Simulation summary

1. H-terminated diamond(111), neutral S atom on C's site, 0.88 nm² cell: RPBE//r2SCAN+rVV10 (remark: r2SCAN+rVV10 missed its lab check; a carrier lies partly on the slab's underside; its electronic state is in doubt) segregation energy from the eighth atomic layer to the top atomic layer (negative if favourable) -5.63 eV, energy of the substituent in layer 4 relative to layer 8 (negative if favourable) -0.38 eV, segregation energy from the eighth atomic layer to the top atomic layer, with that site's H gone to the gas as ½ H2 (negative if favourable) -6.12 eV
2. clean GaAs(001)-c(4×4)β, strained by −3.0% in its plane, neutral Sb atom on As's site, 1.20 nm² cell: HSE06-D3(BJ)//r2SCAN+rVV10 (remark: r2SCAN+rVV10 missed its lab check) segregation energy from the eighth atomic layer to the top atomic layer (negative if favourable) -0.89 eV, segregation energy from the eighth atomic layer to the second atomic layer (a fourfold site next to two anions) (negative if favourable) -0.40 eV, segregation energy from the eighth atomic layer to the second atomic layer (a threefold site next to one anion) (negative if favourable) -0.54 eV, energy of the substituent in layer 4 relative to layer 8 (negative if favourable) -0.17 eV, 8th-to-6th-layer segregation energy (negative if favourable) 0.03 eV